formula & method & shortest O–Ru bond length between adsorbate and surface [angstrom] & shortest C–Ru bond length between adsorbate and surface [angstrom] & shortest Si–Ru bond length between adsorbate and surface [angstrom] & shortest H–Ru bond length between adsorbate and surface [angstrom] & largest C-C bond length inside the adsorbate [angstrom] & maximum C-O bond length within the adsorbate [angstrom] \\
\hline
SiH$_2$OC(CH$_3$)(CHC(CH$_3$)(O)) on Ru(0001) & rev-vdW-DF2 & 2.05 & 2.21 & 2.38 & 1.70 & 1.52 & 1.48 \\